Computed values

crystal & theory & remark & result \\
\hline
gas-phase protolysis Hf(N(CH3)2)3Cp + N2H4 → Hf(N(CH3)2)2(NH2NH)Cp + HN(CH3)2 & r2SCAN-D4//ωB97X-D3(BJ) & the same calculation in ωB97M-V missed its lab check on activation energies & activation enthalpy at 298 K relative to the separated reactants on the singlet surface 6.0 kJ/mol \\
gas-phase reaction WCl$_2$F$_3$ + HF → WClF$_4$ + HCl & PBE0-D3(BJ)//ωB97X-D3(BJ) & the same calculation in ωB97M-V missed its lab check on activation energies; the saddle lies below the separated products; strong spin-orbit coupling is left out & enthalpy barrier at 298 K with respect to the free reactants on the doublet potential energy surface -20.2 kJ/mol \\
gas-phase reaction Ni(CH$_2$CHCH$_2$)$_2$ + CH$_3$SH → Ni(CH$_2$CHCH$_2$)(CH$_3$S) + CH$_3$CHCH$_2$ & PBE0-D3(BJ)//ωB97X-D3(BJ) & the same calculation in ωB97M-V missed its lab check on activation energies & activation enthalpy at 298 K relative to the separated reactants on the singlet surface 12.1 kJ/mol \\
gas-phase reaction of PtCl2(CO)2 with SiHCl3 giving the oxidative-addition product PtH(SiCl3)Cl2(CO)2 & PW6B95-D3(BJ)//ωB97X-D3(BJ) & the same calculation in ωB97M-V missed its lab check on activation energies & activation enthalpy at 298 K relative to the separated reactants on the singlet surface 111.0 kJ/mol \\
silyl-transfer reaction SiH$_3$N(CH$_3$)$_2$ + Si$_2$Cl$_6$ → SiH$_3$SiCl$_3$ + SiCl$_3$N(CH$_3$)$_2$ in the gas phase & PBE0-D3(BJ)//ωB97X-D3(BJ) & not checked against measurements & activation enthalpy at 298 K relative to the separated reactants on the singlet surface 107.1 kJ/mol \\
gas-phase reaction Ti(NH$_2$)$_3$F + NH$_3$ → Ti(NH$_2$)$_4$ + HF & PBE0-D3(BJ)//ωB97X-D3(BJ) & the same calculation in ωB97M-V missed its lab check on activation energies; the saddle lies below the separated products & activation enthalpy at 298 K relative to the separated reactants on the singlet surface 66.1 kJ/mol \\
gas-phase reaction MoO$_2$F$_2$ + (CH$_3$)$_3$CNH$_2$ → MoO$_2$((CH$_3$)$_3$CNH)F + HF & r2SCAN-D4//ωB97X-D3(BJ) & the same calculation in ωB97M-V missed its lab check on activation energies; the saddle lies below the separated products & activation enthalpy at 298 K relative to the separated reactants on the singlet surface 12.7 kJ/mol \\
the gas-phase protolysis ZrCl4 + HN(CH3)2 → Zr(N(CH3)2)Cl3 + HCl & PBE0-D3(BJ)//ωB97X-D3(BJ) & the same calculation in ωB97M-V missed its lab check on activation energies; the saddle lies below the separated products & activation enthalpy at 298 K relative to the separated reactants on the singlet surface 49.9 kJ/mol \\
gas-phase reaction Ir(CH$_3$O)$_2$F$_4$ + CH$_3$OH → Ir(CH$_3$O)$_3$F$_3$ + HF & ωB97M-V//ωB97X-D3(BJ) & this method missed its lab check on activation energies; strong spin-orbit coupling is left out & enthalpy of activation at 298 K relative to the separated reactants on the quartet path 106.0 kJ/mol \\
gas-phase reaction MoH$_3$Cl + H$_2$ → MoH$_4$ + HCl & CCSD(T)//ωB97X-D3(BJ) & the same calculation in ωB97M-V missed its lab check on activation energies; the saddle lies below the separated products; its basis overbinds saddles with such heavy atoms, so the barrier is probably too low & activation enthalpy at 298 K relative to the separated reactants on the triplet surface 128.9 kJ/mol \\
gas-phase formation of SnHCl and SiHCl$_3$ from SnCl$_2$ and SiH$_2$Cl$_2$ via ligand exchange & PW6B95-D3(BJ)//ωB97X-D3(BJ) & not checked against measurements; the saddle lies below the separated products & activation enthalpy at 298 K relative to the separated reactants on the singlet surface 54.3 kJ/mol \\
gas-phase proton-transfer reaction WO(OH)2Cl2 + H2O → WO(OH)3Cl + HCl & PBE0-D3(BJ)//ωB97X-D3(BJ) & the same calculation in ωB97M-V missed its lab check on activation energies; the saddle lies below the separated products & activation enthalpy at 298 K relative to the separated reactants on the singlet surface -1.4 kJ/mol \\